crystal, system, theory, remark, Bader charge of Zr (ground state) [e], "Bader charge of Zr (with the core hole, counting its charge) [e]"
"hydroxylated monoclinic ZrO2(001), with 7.5 bridging OH per nm²", "surface Zr atom (bonded to 6 O, and to O of the adsorbate; 1.1 Å below the adsorbate-free surface's top heavy atom) beside the adsorbed product of the step O-HfCl3* + H2O → O-HfCl2(OH)* + HCl (earlier: HfCl4 binds at O-H and loses Cl as HCl), coverage 0.93 per nm²", r²SCAN on r²SCAN+rVV10 geometries, the product may have lower forms, 2.69, 2.75